## tetragonal zirconium(IV) silicate in I41/amd, N substitutional on O, net spin 0 μB at charge +1 and 1 μB at charge 0
DD-r2SCAN results
remark: one charge is never the lowest (negative U); the same atoms are lower as another defect; a lower electronic state was found; the carrier changes its orbital on the way; one vibration describes it poorly; such barriers missed their lab check, and real ones can be far lower
Eb,p (classical, CC diagram, q = 0 before capture): 0.11 eV

## alpha-quartz silicon(IV) oxide in P3221, Ge-B pair (Ge_Si–B_Si), net spin 2 μB at charge +1 and 1 μB at charge 0, in a metastable form at charge 0
DFT (r2SCAN) results
remark: one charge would lose its carrier to a band; from an extrapolated curve; such barriers missed their lab check, and real ones can be far lower
Eb,p (classical, CC diagram, q = 0 before capture): 0.24 eV
Marcus barrier height for hole trapping at the defect with charge 0: 0.25 eV

## wurtzite aluminium nitride, Mn substitutional on Al, net spin 4 μB at charge 0 and 5 μB at charge -1
DD-r2SCAN results
remark: from an extrapolated curve; such barriers missed their lab check, and real ones can be far lower
Eb,p (classical, CC diagram, q = -1 before capture): 1.23 eV

## ZB gallium monoarsenide, Ag substitutional on Ga, net spin 1 μB at charge -1 and 0 μB at charge -2
HISS results
remark: such barriers missed their lab check, and real ones can be far lower
classical electron capture barrier at charge -1 from the configuration coordinate diagram: 1.28 eV
Marcus electron-capture barrier, q = -1: 1.57 eV
Marcus barrier height for hole trapping at the defect with charge -2: 0.54 eV

## wurtzite gallium mononitride in P63mc, vacancy-Fe pair (V_Ga–Fe_Ga), net spin 3 μB at charge +1 and 2 μB at charge 0
HISS results
remark: the spin is unsure; may be a broken-symmetry spin state; the carrier changes its orbital on the way; such barriers missed their lab check, and real ones can be far lower
Eb,p (classical, CC diagram, q = 0 before capture): 0.11 eV
Marcus barrier height for hole trapping at the defect with charge 0: 0.15 eV

## 4H-carborundum in P63mc, C-P pair (C_i–P_C), on the quasi-cubic site of C, net spin 1 μB at charge +2 and 0 μB at charge +1, in a metastable form at charge +1
HISS results
remark: the pair isn't bound at some charges; such barriers missed their lab check, and real ones can be far lower
Eb,p (classical, CC diagram, q = +1 before capture): 0.32 eV
Marcus barrier height for hole trapping at the defect with charge +1: 0.42 eV

## diamond (carbon), substitutional Cl impurity, net spin 3 μB at charge 0 and 2 μB at charge -1
HISS results
remark: the spin is unsure; from an extrapolated curve; such barriers missed their lab check, and real ones can be far lower
classical electron capture barrier at charge 0 from the configuration coordinate diagram: 0.58 eV

## m-hafnium(IV) oxide, oxygen–hafnium divacancy (V_O–V_Hf), on the O site with 3 Hf neighbours at a mean 2.08 Å, net spin 0 μB at charge -2 and 1 μB at charge -3, in a metastable form at charge -2
DFT (r2SCAN) results
remark: the host also self-traps holes; such barriers missed their lab check, and real ones can be far lower
Eb,p (classical, CC diagram, q = -3 before capture): 2.15 eV
Marcus barrier height for hole trapping at the defect with charge -3: 2.15 eV

## cubic boron nitride, Mn substitutional on B, net spin 4 μB at charge 0 and 5 μB at charge -1
DFT (r2SCAN) results
remark: from an extrapolated curve; such barriers missed their lab check, and real ones can be far lower
Eb,p (classical, CC diagram, q = -1 before capture): 2.37 eV

## β-Ga2O3 in C2/m, Be on Ga's site next to a vacancy of O, on the Ga site with 4 O neighbours at a mean 1.84 Å and the O site with 3 Ga neighbours at a mean 1.91 Å, net spin 1 μB at charge 0 and 0 μB at charge -1, in a metastable form at charge -1
DD-r2SCAN results
remark: one charge is never the lowest (negative U); from an extrapolated curve; such barriers missed their lab check, and real ones can be far lower
classical electron capture barrier at charge 0 from the configuration coordinate diagram: 0.06 eV
Marcus electron-capture barrier, q = 0: 0.09 eV

## orthorhombic disilicon dinitride oxide in Cmc21, O on the N site, net spin 0 μB at charge -1 and 1 μB at charge -2, in a metastable form at charge -1
DFT (r2SCAN) results
remark: one charge is never the lowest (negative U); such barriers missed their lab check, and real ones can be far lower
classical electron capture barrier at charge -1 from the configuration coordinate diagram: 0.39 eV

## diamond-cubic germanium in Fd-3m, P-P pair (P_Ge–P_Ge), net spin 0 μB at charge +2 and 1 μB at charge +1
hybrid DFT (HSE06) results
remark: the pair isn't bound at some charges; such barriers missed their lab check, and real ones can be far lower
Eb,p (classical, CC diagram, q = +1 before capture): 0.03 eV

## β-trisilicon tetranitride in P63/m, P-Ge pair (P_Si–Ge_Si), net spin 1 μB at charge 0 and 0 μB at charge -1, in a metastable form at charge -1
hybrid DFT (HSE06) results
remark: one charge is never the lowest (negative U); such barriers missed their lab check, and real ones can be far lower
classical electron capture barrier at charge 0 from the configuration coordinate diagram: 0.01 eV
Marcus electron-capture barrier, q = 0: 0.00 eV
Marcus barrier height for hole trapping at the defect with charge -1: 1.28 eV

## rhombohedral perovskite lanthanum aluminium oxide, N substitutional on O, net spin 1 μB at charge +2 and 2 μB at charge +1, in a metastable form at charge +1
DD-r2SCAN results
remark: one charge is never the lowest (negative U); from an extrapolated curve; such barriers missed their lab check, and real ones can be far lower
classical electron capture barrier at charge +2 from the configuration coordinate diagram: 0.01 eV
Marcus electron-capture barrier, q = +2: 0.02 eV
Marcus barrier height for hole trapping at the defect with charge +1: 2.37 eV

## bixbyite yttrium sesquioxide, Y monovacancy, on the Y site with 6 O neighbours at a mean 2.28 Å, net spin 1 μB at charge -2 and 0 μB at charge -3
HISS results
remark: one charge is never the lowest (negative U); the host also self-traps holes; from an extrapolated curve; such barriers missed their lab check, and real ones can be far lower
Eb,p (classical, CC diagram, q = -3 before capture): 0.14 eV

## ordered Hf0.5Zr0.5O2 in Pc, vacancy-Ga pair (V_O–Ga_Hf), on the O site with 2 Hf + 1 Zr neighbours at a mean 2.11 Å, net spin 1 μB at charge -2 and 0 μB at charge -3
hybrid DFT (HSE06) results
remark: it has rearranged away from the named sites; such barriers missed their lab check, and real ones can be far lower
classical electron capture barrier at charge -2 from the configuration coordinate diagram: 0.04 eV
Marcus electron-capture barrier, q = -2: 0.05 eV

## monoclinic zirconium(IV) oxide in P21/c, Ba substitutional on Zr, net spin 0 μB at charge 0 and 1 μB at charge -1
hybrid DFT (HSE06) results
remark: one charge is never the lowest (negative U); the host also self-traps holes; from an extrapolated curve; such barriers missed their lab check, and real ones can be far lower
Eb,p (classical, CC diagram, q = -1 before capture): 0.11 eV
Marcus barrier height for hole trapping at the defect with charge -1: 0.17 eV

## theta-aluminum(III) oxide in C2/m, N substitutional on O, on the O site with 3 Al neighbours at a mean 1.79 Å, net spin 0 μB at charge +1 and 1 μB at charge 0
hybrid DFT (HSE06) results
remark: a lower electronic state was found; such barriers missed their lab check, and real ones can be far lower
Eb,p (classical, CC diagram, q = 0 before capture): 0.17 eV

## zincite (zinc monoxide), Te substitutional on O, net spin 1 μB at charge +1 and 0 μB at charge 0
HISS results
remark: such barriers missed their lab check, and real ones can be far lower
classical electron capture barrier at charge +1 from the configuration coordinate diagram: 0.78 eV
Marcus electron-capture barrier, q = +1: 0.75 eV
Marcus barrier height for hole trapping at the defect with charge 0: 0.12 eV

## 2H-tungsten(IV) selenide in P63/mmc, Ti substitutional on W, net spin 0 μB at charge 0 and 1 μB at charge -1
hybrid DFT (HSE06) results
remark: the spin is unsure; from an extrapolated curve; such barriers missed their lab check, and real ones can be far lower
Eb,p (classical, CC diagram, q = -1 before capture): 0.34 eV

## diamond cubic Si in Fd-3m, Au on Si's site next to Ga on Si's site, net spin 1 μB at charge -1 and 0 μB at charge -2
DD-r2SCAN results
remark: from an extrapolated curve; such barriers missed their lab check, and real ones can be far lower
Eb,p (classical, CC diagram, q = -2 before capture): 1.89 eV

## anatase titanium(IV) oxide in I41/amd, Cr substitutional on Ti, net spin 1 μB at charge +1 and 2 μB at charge 0
DD-r2SCAN results
remark: the host also self-traps holes; such barriers missed their lab check, and real ones can be far lower
Eb,p (classical, CC diagram, q = 0 before capture): 0.04 eV
Marcus barrier height for hole trapping at the defect with charge 0: 0.00 eV

## zincblende zinc monoselenide, As substitutional on Se, net spin 1 μB at charge 0 and 0 μB at charge -1
hybrid DFT (HSE06) results
remark: the carrier changes its orbital on the way; from an extrapolated curve; such barriers missed their lab check, and real ones can be far lower
Eb,p (classical, CC diagram, q = -1 before capture): 0.08 eV

## hexagonal lanthanum sesquioxide in P-3m1, C substitutional on La, net spin 1 μB at charge -4 and 0 μB at charge -5
hybrid DFT (HSE06) results
remark: the same atoms are lower as another defect; an unsure charge correction; such barriers missed their lab check, and real ones can be far lower
classical electron capture barrier at charge -4 from the configuration coordinate diagram: 0.00 eV
Marcus electron-capture barrier, q = -4: 0.00 eV

## zinc-blende GaP in F-43m, vacancy of P, net spin 0 μB at charge -1 and 1 μB at charge -2
DD-r2SCAN results
remark: one charge is never the lowest (negative U); from an extrapolated curve; such barriers missed their lab check, and real ones can be far lower
classical electron capture barrier at charge -1 from the configuration coordinate diagram: 0.00 eV

## cubic calcium difluoride, Ca monovacancy, net spin 0 μB at charge 0 and 1 μB at charge -1
hybrid DFT (HSE06) results
remark: a lower electronic state was found; one vibration describes it poorly; such barriers missed their lab check, and real ones can be far lower
Eb,p (classical, CC diagram, q = -1 before capture): 0.35 eV
Marcus barrier height for hole trapping at the defect with charge -1: 0.36 eV

## c-diindium trioxide, interstitial F atom, net spin 1 μB at charge 0 and 0 μB at charge -1
hybrid DFT (HSE06) results
remark: one vibration describes it poorly; the host also self-traps holes; from an extrapolated curve; such barriers missed their lab check, and real ones can be far lower
Eb,p (classical, CC diagram, q = -1 before capture): 0.02 eV
Marcus barrier height for hole trapping at the defect with charge -1: 0.04 eV

## rocksalt magnesium monoxide, Tc substitutional on Mg, net spin 1 μB at charge 0 and 0 μB at charge -1
DD-r2SCAN results
remark: the carrier changes its orbital on the way; such barriers missed their lab check, and real ones can be far lower
classical electron capture barrier at charge 0 from the configuration coordinate diagram: 0.17 eV
Marcus electron-capture barrier, q = 0: 0.18 eV